Simulation summary

[PBEsol+DMFT] rhombohedral BaNi3 (R-3m): theoretical band-gap energy = 0.0 eV
[HSE12] GeSi3 (Pmmn), (001) surface, 5.5 Å film, hydrogen-capped: theoretical band-gap energy = 3.0 eV
[HISS] orthorhombic ordered YSn1.5Si0.5 (C2221): theoretical band-gap energy = 0.0 eV
[DFT-r2SCAN] monoclinic Ti6CoNi5 (C2/m): theoretical band-gap energy = 0.0 eV
[HSE12] trigonal InGeTe3 (P-31m), two-dimensional crystal, 2 layers: theoretical band-gap energy = 1.6 eV
[HISS] monoclinic AsSBr (P21/m): theoretical band-gap energy = 2.2 eV [experiment: AsSBr (phase not stated): optical gap 2.67 eV (absorption edge)]
[PBE0] InGa3BP5 (Cm): theoretical band-gap energy = 1.6 eV
[WC] Li2Cd2Ag (P4/m): theoretical band-gap energy = 0.0 eV
[DFT-PBEsol] Ca2LaAg2Ge2, (11-20) thin film, about 11 Å thick (on the ordered crystal's own axes), with Cu for the outermost Ag: theoretical band-gap energy = 0.0 eV
[HSE12s] monoclinic Sc2Zr2Fe2SiGe3 (Cm): theoretical band-gap energy = 0.0 eV
[AM05] Ga2AlNP2 (I-4m2): theoretical band-gap energy = 0.7 eV
[DFT (LDA)] orthorhombic Pt4Cd3Al (Fmmm): theoretical band-gap energy = 0.0 eV